Calculated properties

[PBEsol on r2SCAN+rVV10 geometries] vacancy on the O sublattice at the 180° ferroelectric domain wall on (010) in polar orthorhombic (Pca2₁) HfO2, tetragonal order retained and polar layers in registry across the DW, defect charge +2, site (0.25, 0.25, 0.25) of the nonpolar reference cell, O site coordination 4, 1 defect/53 Å² of DW, DW propagation by intra-tetrahedral O displacement (remark: not checked against measurements; the wall slides freely from some places; uncorrected for its images' field, which can attract the wall): overall activation energy for the domain wall to cross the defect, easier direction = 0.992 eV, largest overall uphill energy for the domain wall to get past the defect, harder of the two directions = 0.992 eV
[r2SCAN+rVV10] clean (110) surface of tungsten, reaction Mo(CO)6 → Mo(CO)5* + CO* at a full inhibitor layer of octylphosphonic acid (bound by OctPO3H2 → PC8H18O3* + ½ H2; 5.4 per nm²), surface cell area 1.48 nm² (remark: not checked against measurements; from a constrained structure, not a true saddle; the inhibitors move aside, over an unknown barrier): apparent barrier (transition state vs. separated reactants) = 8.36 eV, reaction barrier from the adsorbed state = 8.87 eV, ΔETS, inhibited minus uninhibited surface, each at its best site = 13.96 eV
[r2SCAN] monoclinic ZrHfO4 (Pc), complex formed by Hf-site Al and a H interstitial defect, polar orthorhombic phase, Hf and Zr in alternate (001) planes, charge -2, C1 symmetry, local vibrational mode: the 2nd highest of 3: kinetic energy distribution (KED) fraction for the H atom in the defect = 0.93, mode kinetic energy fraction on O at 2.25 Å from the defect's H = 0.03, mode kinetic energy fraction on O at 2.27 Å from the defect's H = 0.02
[PBE0-D3(BJ)] gaseous Mg(OH)2: Mg-O internuclear separation (center-ligand) = 1.774 Å, IAO atomic charge at the Mg centre = 1.75 e, q_Bader(Mg), central atom = 1.77 e
[r2SCAN] amorphous In-Ga-Zn oxide (In:Ga:Zn = 1:1:4), Zn atom (bonded to 3 O and 1 H; to 4 O without the defect; 1.95 Å from the defect) at an O vacancy holding two H (charge 0; as two H on metals; the missing O was bonded to 1 In and 3 Zn; nearest metals Zn at 1.9 Å, Zn at 2.1 Å, Zn at 2.3 Å, In at 2.6 Å and Zn at 3.1 Å) (remark: not checked against measurements; a learned potential made the glass; with the core hole its sign may differ): initial-state chemical shift of the Zn 1s binding energy from its mean in the defect-free film = 0.33 eV, Zn 1s BE shift (initial state only, same atom, defective minus pristine) = -0.24 eV
[LDA] wurtzite AlN alloyed with Sc at 41.7% of cation sites, where Sc-containing and Sc-free basal cation planes alternate, single-domain configuration, supercell of Al28Sc20N48, σij = 0 for all components: d33 piezoelectric coefficient = 27.1 pm/V, d31 piezoelectric coefficient = -10.3 pm/V, d15 piezoelectric coefficient = -3.7 pm/V, d33,f of a substrate-clamped film along the c axis = 11.93 pm/V
[transition-state theory on optB88-vdW//r2SCAN+rVV10 (no better than guessing on published processes)] TiN(100) (bare) versus OH-terminated a-SiO2 at 4.1 per nm², initial uptake of bis(cyclopentadienyl)dihydridomolybdenum after the inhibitor acetylacetone (enol) (100 Pa; a full layer wherever it stays), precursor gas at 10 Pa (remark: r2SCAN+rVV10 missed its lab check on sticking probabilities; first steps on ideal surfaces, not a film's selectivity; one patch of a glass that a learned potential made; the limits are for a further step that takes 1 s or no time; the slab has a lower form; this approach missed its lab check on selectivity; uptake on SiO2 may be too high; uptake on TiN(100) may be too low): lower limit of log10(uptake rate on TiN(100) / uptake rate on SiO2) at 150 °C = -60.3, lower limit of log10(uptake rate on TiN(100) / uptake rate on SiO2) at 250 °C = -48.6, upper end of the estimated range of log10 of the TiN(100)-to-SiO2 uptake rate ratio at 150 °C = -57.4, upper end of the estimated range of log10 of the TiN(100)-to-SiO2 uptake rate ratio at 250 °C = -46.5
[r2SCAN+rVV10] alpha-GeSe (Pnma), Mg on Ge's site: dNN(Mg–Se) at q = 0 = 2.57 Å, Mg off-site displacement, q = 0 = 0.47 Å, dNN(Mg–Se) at q = -2 = 2.60 Å, Mg off-site displacement, q = -2 = 0.52 Å